Computed values

compound, space group, system, theory, remark, result
NaBaCdSb, P-43m, -, WC, -, calculated band-gap energy 0.00 eV
Mg2C3, Pnnm, at 12 GPa, PBEsol, -, mean atomic volume 11.2 Å3/atom
orthorhombic Co₂Sn₃Pb, Fmm2, -, PBEsol, without LO-TO splitting, maximum zone-center phonon frequency (no LO-TO splitting) 212 cm-1
Pb2SnZnTe4, R-3m, -, HSE06, -, average DOS within approximately ±0.2 eV of the Fermi level 0.019 states/eV per atom
tetragonal Rb₂SI₄, I4/mmm, -, LDA, -, average electron effective mass 0.54 m₀
orthorhombic Sr₃GeH₂, Cmcm, -, PBEsol, doubtful: the gap is so narrow that the bands may be inverted, average electron effective mass 0.14 m₀
SnS₂, -, "nanosheet, biaxial strain ε∥ = +2.4%", PBEsol, -, average electron effective mass 0.38 m₀
ReAu3Cu, C2/c, -, PBEsol, -, average DOS within approximately ±0.2 eV of the Fermi level 0.821 states/eV per atom; electron spin polarization in an energy window around EF 1.86 %; largest single-site spin moment (m_max) 0.996 μ_B
tetragonal Hf₃Ru₂Ni, I4/mmm, "I4/mmm configuration, 67% heteroatomic pairs", HSE06, doubtful: it includes the strain energy of another functional's geometry, energy difference ΔE with respect to the P4/mmm ordered configuration 12.96 meV per atom
cubic MnZnGa₄O₈, F4̄3m, under biaxial strain of +1% in the (111) plane, r²SCAN, -, magnetic moment 0.36 μB/atom
orthorhombic TiRuSi, Pnma, under biaxial strain of -3% in the (001) plane, r2SCAN+SOC, -, average DOS within approximately ±0.4 eV of the Fermi level 0.447 states/eV per atom
tetragonal BAl₄P₄As, I4̄, -, MACE-MPA-0 (machine-learned potential), -, elastic stiffness c44 56.40 GPa; ν_VRH 0.300; empirically predicted hardness HV 6.613 GPa; longitudinal sound velocity vl (polycrystalline) 7.474 km/s; vt (polycrystal) 3.996 km/s; Debye temperature from elastic wave velocities 496.0 K
SrCdO2, P4/mmm, -, MACE-MPA-0 (machine-learned potential), -, elastic stiffness c44 55.73 GPa; ν_VRH 0.257; longitudinal sound velocity vl (polycrystalline) 5.312 km/s; vt (polycrystal) 3.038 km/s; Debye temperature from elastic wave velocities 402.4 K
tetragonal BaMgIn₃, I4̄m2, +0.75% [100] uniaxial strain, BEEF-vdW, -, "average DOS within approximately ±0.2 eV of the Fermi level 0.347 states/eV per atom; strain energy Es 0.258 meV per atom; σ (uniaxial, tension positive) 0.364 GPa"
Ca8Co, Fm-3m, -1.5% uniaxial strain along [110], HSE06, -, mean atomic volume 38.6 Å3/atom
tetragonal Au₂In₄Sn, I4mm, -, r²SCAN, -, average DOS within approximately ±0.2 eV of the Fermi level 0.413 states/eV per atom